Computed values

formula	symmetry	system	theory	remark	result
Ta2AlC	P63/mmc	Li_{Al} center	DFT-r2SCAN	-	magnetic moment of Li 0 μB; relaxation volume 1.1 Å³; shortest Li-Ta distance 2.87 Å; shortest Li-Al distance 3.01 Å
substitutional In on an Hf site near the amorphous HfO2/amorphous In3GaZn2O8 interface	-	distance to interface 2 = 0.7 Å, in a-HfO2, O coordination number 8	DFT-r2SCAN	one site in one model; shallow levels aren't counted; includes a wider rearrangement of the stack	stable charge with the Fermi level at the VBM of amorphous In3GaZn2O8 1 e; stable charge with the Fermi level at the CBM of amorphous In3GaZn2O8 -1 e
diamond cubic Si	Fd-3m	Pt on Si's site	r2SCAN with HSE06 band edges	not converged with the cell's size; unreliable, as a larger cell changes the relaxation energy greatly	relaxation energy (electron capture at charge +1) 0.17 eV
monoclinic HfO2	P21/c	W_{Hf}–Si_{Hf} center, charge -2, spin 1, about C1 symmetry, nucleus: O with 1 Si at 1.70 Å and 2 Hf at 2.13 to 2.15 Å, 4.6 Å from the atom with the most spin	DFT-HSE06	may be spin-contaminated	isotropic ¹⁷O hyperfine coupling a 16.5 MHz; axial ¹⁷O hyperfine coupling b (A∥ = a + 2b) 4.09 MHz; quadrupole coupling eQVzz/h of ¹⁷O 2.72 MHz; field-gradient asymmetry η 0.83; net spin on the atom (in its Voronoi cell) -0.047 electrons; net s spin on the atom (in its PAW sphere) -0.004 electrons